BEEF-vdW predicts that V5CuC2 (Immm) has a D(E) averaged from about 0.2 eV below to about 0.2 eV above EF of 0.738 states/eV per atom. DFT (LDA) predicts that CdMgO4Sn2 (No. 65) has a D(E) averaged from about 0.2 eV below to about 0.2 eV above EF of 0.206 states/eV per atom. LAK predicts that AlMn (No. 221) has a D(E) averaged from about 0.2 eV below to about 0.2 eV above EF of 0.467 states/eV per atom, an average electron speed at the Fermi level of 5.729 10⁵ m/s, a spin polarisation of the electronic states near the Fermi level of -49.85 % and a max. atomic spin moment ms of 3.497 μB. In experiments on AlMn (τ, P4/mmm), the ordered moment is 1.94 μB (for Mn). BEEF-vdW predicts that LaNiRhSbSn (No. 129) (-3% biaxial strain in (100), no Poisson relaxation) has a D(E) averaged from about 0.2 eV below to about 0.2 eV above EF of 0.648 states/eV per atom, an energy relative to the unstrained structure of 30.92 meV atom⁻¹ and an average in-plane stress (tensile positive) of -8.310 GPa. BLYP predicts that AuPt2Sr6 (No. 162) has a D(E) averaged from about 0.2 eV below to about 0.2 eV above EF of 0.536 states/eV per atom. DFT-r2SCAN predicts that MoNb4Re (No. 65) (1.5 GPa) has a D(E) averaged from about 0.2 eV below to about 0.2 eV above EF of 0.560 states/eV per atom. DFT-HSE06 predicts that IrNiSnZr (No. 160) ([11-20] axis strained uniaxially by -1.2%) has a D(E) averaged from about 0.2 eV below to about 0.2 eV above EF of 0.475 states/eV per atom and an average electron speed at the Fermi level of 5.103 10⁵ m/s. DFT-HSE06 predicts that S4Sc5Si (No. 87) has a D(E) averaged from about 0.2 eV below to about 0.2 eV above EF of 0.350 states/eV per atom. r2SCAN+rVV10 predicts that Al3Ni4W (No. 139) (uniaxial ε_[001] = +2%, ε⊥ = 0) has a D(E) averaged from about 0.2 eV below to about 0.2 eV above EF of 0.524 states/eV per atom, an energy relative to the unstrained structure of 3.948 meV atom⁻¹ and an axial stress under uniaxial loading (tensile positive) of 5.067 GPa. DFT-r2SCAN gives Co2Pd4Ni3 (C2/m) a D(E) averaged from about 0.2 eV below to about 0.2 eV above EF of 0.854 states/eV per atom, a spin polarisation of the electronic states near the Fermi level of -70.67 % and a max. atomic spin moment ms of 2.103 μB. MS-PBEl gives ReSSe3Sn (No. 6) a D(E) averaged from about 0.2 eV below to about 0.2 eV above EF of 0.513 states/eV per atom, a spin polarisation of the electronic states near the Fermi level of 38.93 % and a max. atomic spin moment ms of 1.023 μB. DFT-r2SCAN gives Cu2Ir5Ni (No. 166) a D(E) averaged from about 0.2 eV below to about 0.2 eV above EF of 1.254 states/eV per atom. SG4 gives C3NTi3V (No. 160) a D(E) averaged from about 0.2 eV below to about 0.2 eV above EF of 0.334 states/eV per atom. DFT (LDA) predicts that Co3Ga (No. 225) has a D(E) averaged from about 0.2 eV below to about 0.2 eV above EF of 1.366 states/eV per atom, an average electron speed at the Fermi level of 1.977 10⁵ m/s, a spin polarisation of the electronic states near the Fermi level of -65.97 % and a max. atomic spin moment ms of 1.630 μB. DFT-r2SCAN gives BaCd2Sr (No. 160) (using the BaSrZn2 cell parameters) a D(E) averaged from about 0.2 eV below to about 0.2 eV above EF of 1.031 states/eV per atom, an average electron speed at the Fermi level of 2.910 10⁵ m/s, a C11 of 47.02 GPa, a C12 of 40.84 GPa, a C13 of 25.08 GPa and a C33 of 21.92 GPa. DFT-PBEsol predicts that Pb2Pt5Sc (No. 139) has a D(E) averaged from about 0.2 eV below to about 0.2 eV above EF of 0.593 states/eV per atom. DFT (LDA) gives TiNb4N5 (C2/m) a D(E) averaged from about 0.2 eV below to about 0.2 eV above EF of 0.429 states/eV per atom. DFT (LDA) gives Eu2STe (No. 123) a D(E) averaged from about 0.2 eV below to about 0.2 eV above EF of 1.985 states/eV per atom, an average electron speed at the Fermi level of 0.601 10⁵ m/s, a spin polarisation of the electronic states near the Fermi level of 94.16 % and a max. atomic spin moment ms of 6.749 μB. PBEsol+SOC gives Rh3Ru5 (No. 229) a D(E) averaged from about 0.2 eV below to about 0.2 eV above EF of 1.946 states/eV per atom, a max. atomic spin moment ms of 0.619 μB and a largest absolute orbital contribution to an atom's magnetic moment of 0.034 μB. AM05 gives Au4Pd (No. 71) a D(E) averaged from about 0.2 eV below to about 0.2 eV above EF of 0.318 states/eV per atom. OFR2 gives Nb3Mo3PbGe (R3) (+3% uniaxial strain along [0001], other dimensions held) a D(E) averaged from about 0.2 eV below to about 0.2 eV above EF of 0.461 states/eV per atom. DFT-r2SCAN predicts that Te3Ti2 (No. 148) ((10-10) biaxial strain, ε = +1.5%) has a D(E) averaged from about 0.2 eV below to about 0.2 eV above EF of 0.719 states/eV per atom, an energy relative to the unstrained structure of 3.870 meV atom⁻¹ and an average in-plane stress (tensile positive) of 1.573 GPa. DFT-HSE06 predicts that ScPd6In2 (P-62m) has a D(E) averaged from about 0.2 eV below to about 0.2 eV above EF of 0.318 states/eV per atom. DFT-PBEsol gives Co2Cr (No. 63) ((001) biaxial strain, ε = +2%) a D(E) averaged from about 0.2 eV below to about 0.2 eV above EF of 1.139 states/eV per atom, an energy relative to the unstrained structure of 14.59 meV atom⁻¹ and an average in-plane stress (tensile positive) of 10.88 GPa. r2SCAN+rVV10 gives Ag5Zn3 (No. 10) a D(E) averaged from about 0.2 eV below to about 0.2 eV above EF of 0.231 states/eV per atom. DFT-r2SCAN predicts that Hf2InTe4 (No. 10) (uniaxial ε_[010] = +3%, ε⊥ = 0) has a D(E) averaged from about 0.2 eV below to about 0.2 eV above EF of 0.422 states/eV per atom, an energy relative to the unstrained structure of 6.371 meV atom⁻¹ and an axial stress under uniaxial loading (tensile positive) of 1.905 GPa. r2SCAN+rVV10 predicts that α-Fe2O3 (R-3c) (at 2.5 GPa) (remark: doubtful: the run may have ended in a false, metastable or unconverged electronic or spin state) has a D(E) averaged from about 0.2 eV below to about 0.2 eV above EF of 0.959 states/eV per atom, a spin polarisation of the electronic states near the Fermi level of -34.01 % and a max. atomic spin moment ms of 2.707 μB. In experiments on Fe2O3 (α, corundum, R-3c) at ambient pressure, the ordered moment is 5 μB (for Fe). PBEsol+SOC predicts that B2Ru3Yb (No. 191) has a D(E) averaged from about 0.2 eV below to about 0.2 eV above EF of 1.002 states/eV per atom. DFT-PBEsol predicts that Al3CoNi2 (No. 123) has a D(E) averaged from about 0.2 eV below to about 0.2 eV above EF of 0.506 states/eV per atom. HSE06+D3(BJ) gives 1T-NbS2 (P-3m1) (at 0.5 GPa) a D(E) averaged from about 0.2 eV below to about 0.2 eV above EF of 0.423 states/eV per atom and an average electron speed at the Fermi level of 6.037 10⁵ m/s. GAM predicts that MoNi3Pt4 (No. 139) (1.5 GPa) has a D(E) averaged from about 0.2 eV below to about 0.2 eV above EF of 1.352 states/eV per atom. DFT-PBEsol predicts that Ag3Mg4 (No. 139) has a D(E) averaged from about 0.2 eV below to about 0.2 eV above EF of 0.274 states/eV per atom.